compound  symmetry  system  method  remark  result
step in which adsorbed CH3C(CH2)(CH3)NH2 and adsorbed O react to give adsorbed CH3C(CH)(CH3)NH2 and adsorbed OH on Mo(110)  -  -  harmonic transition-state theory on rev-vdW-DF2  this method missed its lab check on barriers  log10(kf/s⁻¹) at 200 °C, per site at unit coverages -0.1; log10(kf/s⁻¹) at 300 °C, per site at unit coverages 2.2; log10(kf/s⁻¹) at 400 °C, per site at unit coverages 3.8; log10 of the reverse rate constant in s⁻¹ at 300 °C, per site at unit coverages 6.1
gaseous SbH2(NEtMe)⁻  -  doublet, anion of: (ethylmethylamido)dihydridoantimony  ωB97X-D3(BJ)  the ion is at best metastable  zero-point energy 3.271 eV
Σ5 (430)/(100)[001] asymmetric tilt grain boundary in diamond-cubic Si  -  -  r²SCAN  not checked against measurements  ideal work of separation 2.83 J m-2
reaction Ir(acac)(CO)* → Ir(acac)* + CO* on Al/Ir-terminated IrAl(110)  -  acac: acetylacetonate  harmonic transition-state theory on optB88-vdW//rev-vdW-DF2  the same calculation in rev-vdW-DF2 missed its lab check on barriers; the barrier may be far too high, as the path may not begin at the reactant's lowest pose  log10(kf/s⁻¹) at 200 °C 7.3; log10(kf/s⁻¹) at 300 °C 8.6; log10(kf/s⁻¹) at 400 °C 9.5; log10 of the reverse rate constant in s⁻¹ at 300 °C, per site at unit coverages 9.1
Ge-doped monoclinic HfO2 (P21/c) with 25% of cation sites substituted  -  fully relaxed Hf24Ge8O64 supercell, one special quasi-random structure  r²SCAN  not checked against measurements; the monoclinic phase is strongly distorted  mean electronic dielectric constant 4.50
Ru2Al3  I4/mmm, No. 139  random distribution of ruthenium vacancies, 12.0 defects per 100 lattice sites, i.e. 30% of the Ru sublattice, static lattice, directionally averaged  r²SCAN + Kubo-Greenwood on PBEsol geometries  not checked against measurements  ρ_res 165 uOhm cm; ρ_res/c (c = defect concentration) 14 μΩ cm per % of sites
NiSi  Pnma, No. 62  substitutional Pt-Pt pair on Ni sites, MnP structure, 96-atom host supercell  r²SCAN  not checked against measurements  binding energy Eb in the most energetically favorable arrangement identified (positive values indicate attraction) -0.005 eV
monoclinic HfO2  -  point defect Co_i, net spin moment: 1 μB for charge -2, 0 μB for charge -3  HISS  one charge is never the lowest (negative U); may be a broken-symmetry spin state; such barriers missed their lab check, and real ones can be far lower  classical electron-capture energy barrier from the crossing of the configuration-coordinate curves, initial charge -2 0.10 eV; Marcus electron-capture barrier, q = -2 0.09 eV
amorphous mixed oxide of indium, gallium and zinc in the atomic proportions 5:1:6  -  O atom (bonded to 1 In and 3 Zn; 3.26 Å from the defect) at an O vacancy (charge +2; the missing O was bonded to 1 In and 3 Zn; nearest metals Zn at 2.0 Å, In at 2.3 Å, Zn at 2.4 Å, Zn at 2.5 Å and In at 3.6 Å)  LAK on r²SCAN geometries  such values missed their lab check; a learned potential made the glass  nuclear quadrupole coupling constant C_Q of ¹⁷O 2.37 MHz
zinc-blende BP  F-43m  interstitial Al, charge +3  r²SCAN  -  d(Al–B) for the 4 closest B atoms 2.06 Å; k_stretch(Al–B) for the 4 nearest B atoms 8.7 eV/Å²; d(Al–P) for the 6 closest P atoms 2.39 Å; k_stretch(Al–P) for the 6 nearest P atoms 6.4 eV/Å²
OSiO adsorbed on CsCl-type RuSi(110) with Ru/Si termination  -  -  rev-vdW-DF2  the surface itself rearranges; a pose that displaces a surface atom is lower  net adsorbate charge (Bader partitioning of the electron density) -1.09 e; adsorbate-induced work function change, one adsorbate per 0.97 nm² 0.32 eV; largest harmonic frequency of the adsorbed species 911 cm^-1
Ti5Si3  P6_3/mcm, No. 193  point defect Co_i  r²SCAN  not checked against measurements  solution energy of Co relative to bulk Co 0.70 eV
zinc-blende InP  F-43m  Mn on In's site  r²SCAN+rVV10  -  shortest Mn–P separation, defect charge 0 2.43 Å; off-center displacement of Mn (charge state 0) 0.04 Å; shortest Mn–P separation, defect charge -1 2.43 Å; off-center displacement of Mn (charge state -1) 0.06 Å
polar Pca2₁ phase of Hf0.5Zr0.5O2 with 6.25 cat.% Gd and compensating vacancies on 1.56% of O sites  -  film orientation (111), biaxial strain +1%, one Hf15Zr15Gd2O63 SQS, switching path: uniform, polar ↔ spacer layer swap  GGA-PBEsol  not checked against measurements  ferroelectric switching barrier 37.9 meV per formula unit; energy of the switched state referenced to the as-built state, dopants staying on the same sites 15.1 meV per formula unit; spontaneous polarisation along c, taken as half the switched charge 46.1 μC/cm2
gaseous BH2I  -  -  PBE0-D3(BJ)  -  magnitude of the dipole moment 0.41 D; HOMO energy level -7.59 eV; calculated H-L gap 5.37 eV; zero-point correction 52.8 kJ mol⁻¹; S°_298 254 J/(mol K); harmonic frequency of the strongest IR band 1163 cm^-1
β-Si3N4(0001) surface with OH and NH densities of 6.0 and 6.0 nm⁻², respectively  -  reaction O-H* + MoCl5 → O-MoCl4* + HCl at a full inhibitor layer of (dimethylamino)trimethylsilane (bound by SiMe3(NMe2) + H* → SiC3H9* + C2H7N; 2.0 per nm²), less one molecule per cell,, 1.50 nm² supercell  rev-vdW-DF2//r²SCAN+rVV10  not checked against measurements; the slab has a lower form  adsorbed-product state energy with respect to the isolated reactants -0.72 eV; ΔE, separated reactants → separated products -0.52 eV